DFT results

[HSE06 on r2SCAN geometries] amorphous Ga-Zn oxide (Ga:Zn = 1:2), O atom (bonded to 4 Zn; 3.39 Å from the defect) at an O vacancy holding one H (charge -1; as H on metal; the missing O was bonded to 4 Zn; nearest metals Zn at 1.7 Å, Zn at 2.0 Å, Zn at 2.3 Å, Zn at 2.7 Å and Zn at 3.3 Å) (remark: such values missed their lab check; a learned potential made the glass; it may ionize in a larger cell; metals trap two of the electrons, and in HSE06 such forms are almost never as stable as charge +1; includes a lasting rearrangement of the glass): oxygen-17 quadrupolar coupling C_Q = -2.69 MHz
[HSE06 ΔSCF on r2SCAN+rVV10 geometries] hydroxylated monoclinic HfO2(-111), with 2.3 terminal OH and 2.3 bridging OH per nm², Hf atom (bonded to 4 N, and to O of the surface) of intact adsorbed Hf(NEt2)4, coverage 0.57 per nm² (remark: its lab check passed, but had no case like this; at best metastable, as a reacted form is lower; less sure for a transition metal in a compound): Hf 4f7/2 core-level shift with respect to the substrate line = -1.44 eV
[transition-state theory on RPBE//r2SCAN+rVV10] Ge-terminated Si(001)-2×1, otherwise clean, reaction BCl* → B* + Cl* (decomposition of an adsorbed fragment; the group's Cl moves to a surface Ge atom that is two bonds from its site) bridging the two atoms of one dimer (Ge and Ge), periodic cell with a 2.36 nm² cross section (remark: r2SCAN+rVV10 missed its lab check on barriers; a state with two lone dangling bonds may have a lower, spin-polarized form; the reference surface isn't in its lowest form): log_10 of the elementary rate constant k in s⁻¹ for passage over the barrier at T = 400 °C = 1.0, log_10 of the elementary rate constant k in s⁻¹ for passage over the barrier at T = 600 °C = 3.5, log_10 of the elementary rate constant k in s⁻¹ for passage over the barrier at T = 800 °C = 5.1, log_10 of the elementary rate constant k in s⁻¹ for passage over the barrier at T = 1000 °C = 6.2
[r2SCAN+rVV10//rev-vdW-DF2] surface reaction Al(CH₃)₂Cl* + RuF₅* ⟶ Al(CH₃)₂ClF* + RuF₄* on the Al/Ru-terminated RuAl(110) slab (remark: the same calculation in rev-vdW-DF2 missed its lab check; the path may rise further; only an estimate, as no saddle converged; the slab's lower magnetic state isn't used; further bonds break past the saddle): Ea relative to separately adsorbed reactants = 0.18 eV